{"compound": "gas-phase protolysis MoHCp(CO)3 + HI → MoHI(CO)3 + CpH", "method": "ωB97X-D3(BJ)", "new Mo–I bond length in the first product [Å]": 2.59, "MBO(Mo–I) for the new bond in the first product": 1.03, "first product's Hirshfeld charge on molybdenum [e]": 0.35, "newly formed H–C bond distance in product 2 [Å]": 1.11, "MBO(H–C) for the new bond in the second product": 0.92}